Simulation summary

According to PBE+D3(BJ), substitutional P on the S site (site 2 of 2) in ordered PtSSe$_{0.5}$Te$_{0.5}$ [P3m1, trigonal] (site fraction 1/8) has a substitution energy E$_{sub}$ of 0.18 eV.
At the r2SCAN level, the (001) surface of Pd [Fm-3m] (5.9 Å film) shows a density of electronic states g(E) within roughly 0.2 eV on either side of the Fermi level of 2.118 states/eV per atom.